V2NiIr9 (space group No. 123)
functional: r2SCAN
mean Bader basin volume (V): 8.3 Å³
mean Bader basin volume (Ni): 9.7 Å³
mean Bader basin volume (Ir): 15.3 Å³

ZrPt4Al3 (space group No. 166)
functional: r2SCAN
mean Bader basin volume (Zr): 13.6 Å³
mean Bader basin volume (Pt): 24.3 Å³
mean Bader basin volume (Al): 5.1 Å³